DFT results

Ba₆Sr₄V₆O₂₅ [#1] | r2SCAN | energy of formation -3.11 eV/atom
YWO4 [P-1] | r2SCAN | electronic permittivity by r2SCAN 4.84
Fe₂Pt₃Al [#11], (001) face, slab: large | RPBE | adsorption energy of O by RPBE -0.10 eV
MgRuSb [F-43m], (110) surface | r2SCAN | work function 4.02 eV
Ca₄AlSi₃ [#44] | r2SCAN | density 2.27 g/cm³ | energy above competing phases 10 meV/atom | cohesive energy 3.78 eV/atom | states at Fermi level 0.25 per eV per atom
IrTa7Nb7ReO40 [Cm], (010) surface | r2SCAN | surface energy 1.16 J/m2
Ta₃WNi₂N [#141] | r2SCAN | energy of formation -0.55 eV/atom
SrLaInSeS₃ [#62] | the study of doping limits (r²SCAN+rVV10, against HSE06's band edges) | p-type doping limit above the valence-band top 1.14 eV | n-type doping limit below the conduction-band bottom 0.65 eV | lower doping limit 0.65 eV